Computed values

Q: What does r2SCAN meta-GGA give for zircon-type lutetium orthophosphate?
A: The Lu c-axis RMS displacement at 298 K is 0.052 angstrom, the root-mean-square displacement of lutetium perpendicular to the c axis at 298 K is 0.062 angstrom, the P c-axis RMS displacement at 298 K is 0.049 angstrom, the root-mean-square displacement of phosphorus perpendicular to the c axis at 298 K is 0.061 angstrom, the O c-axis RMS displacement at 298 K is 0.068 angstrom and the root-mean-square displacement of oxygen perpendicular to the c axis at 298 K is 0.083 angstrom.

Task: estimate the r2SCAN meta-GGA result for YAlTeO6 (space group P-31c, No. 163).
Answer: Y c-axis RMS displacement at 298 K 0.059 angstrom, root-mean-square displacement of yttrium perpendicular to the c axis at 298 K 0.071 angstrom, Al c-axis RMS displacement at 298 K 0.072 angstrom, root-mean-square displacement of aluminum perpendicular to the c axis at 298 K 0.059 angstrom, Te c-axis RMS displacement at 298 K 0.058 angstrom and root-mean-square displacement of tellurium perpendicular to the c axis at 298 K 0.050 angstrom

Task: estimate the r2SCAN meta-GGA result for ZnInPS (space group R3m, No. 160).
Answer: S c-axis RMS displacement at 298 K 0.093 angstrom and root-mean-square displacement of sulfur perpendicular to the c axis at 298 K 0.097 angstrom

Q: What does r2SCAN meta-GGA give for calcium tungsten oxide (space group I41/a, No. 88)?
A: The Ca c-axis RMS displacement at 298 K is 0.082 angstrom, the root-mean-square displacement of calcium perpendicular to the c axis at 298 K is 0.085 angstrom, the W c-axis RMS displacement at 298 K is 0.086 angstrom, the root-mean-square displacement of tungsten perpendicular to the c axis at 298 K is 0.071 angstrom, the O c-axis RMS displacement at 298 K is 0.097 angstrom and the root-mean-square displacement of oxygen perpendicular to the c axis at 298 K is 0.097 angstrom.

Task: estimate the r2SCAN meta-GGA result for Cu2HgSiS4 (space group I-42m, No. 121).
Answer: Cu c-axis RMS displacement at 298 K 0.132 angstrom, root-mean-square displacement of copper perpendicular to the c axis at 298 K 0.127 angstrom, Hg c-axis RMS displacement at 298 K 0.152 angstrom, root-mean-square displacement of mercury perpendicular to the c axis at 298 K 0.132 angstrom, Si c-axis RMS displacement at 298 K 0.085 angstrom and root-mean-square displacement of silicon perpendicular to the c axis at 298 K 0.084 angstrom

Q: What does r2SCAN meta-GGA give for Ba3ZnNb2O9 (space group P-3m1)?
A: The Ba c-axis RMS displacement at 298 K is 0.078 angstrom, the root-mean-square displacement of barium perpendicular to the c axis at 298 K is 0.079 angstrom, the Zn c-axis RMS displacement at 298 K is 0.080 angstrom, the root-mean-square displacement of zinc perpendicular to the c axis at 298 K is 0.080 angstrom, the Nb c-axis RMS displacement at 298 K is 0.055 angstrom and the root-mean-square displacement of niobium perpendicular to the c axis at 298 K is 0.059 angstrom.

Q: What does r2SCAN meta-GGA give for Ge(TeO3)2 (space group P21/c)?
A: The Ge rms displacement from equilibrium along a, ⟨u_a²⟩^(1/2), at 298 K is 0.070 angstrom, the square root of the b-axis mean-square displacement of Ge at 298 K is 0.087 angstrom, the Ge c-axis RMS displacement at 298 K is 0.082 angstrom, the Te rms displacement from equilibrium along a, ⟨u_a²⟩^(1/2), at 298 K is 0.080 angstrom, the square root of the b-axis mean-square displacement of Te at 298 K is 0.091 angstrom and the Te c-axis RMS displacement at 298 K is 0.088 angstrom.

Q: What does r2SCAN meta-GGA give for Sc3NiC4 (space group Immm)?
A: The Sc rms displacement from equilibrium along a, ⟨u_a²⟩^(1/2), at 298 K is 0.058 angstrom, the square root of the b-axis mean-square displacement of Sc at 298 K is 0.055 angstrom, the Sc c-axis RMS displacement at 298 K is 0.059 angstrom, the Ni rms displacement from equilibrium along a, ⟨u_a²⟩^(1/2), at 298 K is 0.063 angstrom, the square root of the b-axis mean-square displacement of Ni at 298 K is 0.054 angstrom and the Ni c-axis RMS displacement at 298 K is 0.055 angstrom.

Q: What does r2SCAN meta-GGA give for lanthanum scandium borate (space group C2/c, No. 15)?
A: The B rms displacement from equilibrium along a, ⟨u_a²⟩^(1/2), at 298 K is 0.077 angstrom, the square root of the b-axis mean-square displacement of B at 298 K is 0.070 angstrom, the B c-axis RMS displacement at 298 K is 0.080 angstrom, the O rms displacement from equilibrium along a, ⟨u_a²⟩^(1/2), at 298 K is 0.096 angstrom, the square root of the b-axis mean-square displacement of O at 298 K is 0.088 angstrom and the O c-axis RMS displacement at 298 K is 0.099 angstrom.

Q: What does r2SCAN meta-GGA give for CuPdO2 (space group Pmna)?
A: The O rms displacement from equilibrium along a, ⟨u_a²⟩^(1/2), at 298 K is 0.068 angstrom, the square root of the b-axis mean-square displacement of O at 298 K is 0.084 angstrom and the O c-axis RMS displacement at 298 K is 0.084 angstrom.

Task: estimate the r2SCAN meta-GGA result for BaZn2Si2O7 (space group Cmcm, No. 63).
Answer: Ba rms displacement from equilibrium along a, ⟨u_a²⟩^(1/2), at 298 K 0.108 angstrom, square root of the b-axis mean-square displacement of Ba at 298 K 0.119 angstrom, Ba c-axis RMS displacement at 298 K 0.088 angstrom, Zn rms displacement from equilibrium along a, ⟨u_a²⟩^(1/2), at 298 K 0.088 angstrom, square root of the b-axis mean-square displacement of Zn at 298 K 0.100 angstrom and Zn c-axis RMS displacement at 298 K 0.086 angstrom

Q: What does r2SCAN meta-GGA give for BaGa2O3S (space group Imm2)?
A: The O rms displacement from equilibrium along a, ⟨u_a²⟩^(1/2), at 298 K is 0.115 angstrom, the square root of the b-axis mean-square displacement of O at 298 K is 0.125 angstrom, the O c-axis RMS displacement at 298 K is 0.096 angstrom, the S rms displacement from equilibrium along a, ⟨u_a²⟩^(1/2), at 298 K is 0.104 angstrom, the square root of the b-axis mean-square displacement of S at 298 K is 0.093 angstrom and the S c-axis RMS displacement at 298 K is 0.092 angstrom.

Task: estimate the r2SCAN+U+rVV10 result for Rb2LiCrI6 (space group C2/m, No. 12).
Answer: Rb rms displacement from equilibrium along a, ⟨u_a²⟩^(1/2), at 298 K 0.244 angstrom, square root of the b-axis mean-square displacement of Rb at 298 K 0.218 angstrom, Rb c-axis RMS displacement at 298 K 0.236 angstrom, Li rms displacement from equilibrium along a, ⟨u_a²⟩^(1/2), at 298 K 0.205 angstrom, square root of the b-axis mean-square displacement of Li at 298 K 0.222 angstrom and Li c-axis RMS displacement at 298 K 0.179 angstrom

Task: estimate the r2SCAN meta-GGA result for MgPtTeO6 (space group P42nm).
Answer: Mg c-axis RMS displacement at 298 K 0.058 angstrom, root-mean-square displacement of magnesium perpendicular to the c axis at 298 K 0.069 angstrom, Pt c-axis RMS displacement at 298 K 0.043 angstrom, root-mean-square displacement of platinum perpendicular to the c axis at 298 K 0.047 angstrom, Te c-axis RMS displacement at 298 K 0.044 angstrom and root-mean-square displacement of tellurium perpendicular to the c axis at 298 K 0.049 angstrom

Q: What does r2SCAN meta-GGA give for Tb3FeGaS7 (space group P63, No. 173)?
A: The S c-axis RMS displacement at 298 K is 0.090 angstrom and the root-mean-square displacement of sulfur perpendicular to the c axis at 298 K is 0.091 angstrom.

Q: What does r2SCAN meta-GGA give for perovskite calcium tin oxide?
A: The O rms displacement from equilibrium along a, ⟨u_a²⟩^(1/2), at 298 K is 0.080 angstrom, the square root of the b-axis mean-square displacement of O at 298 K is 0.084 angstrom and the O c-axis RMS displacement at 298 K is 0.080 angstrom.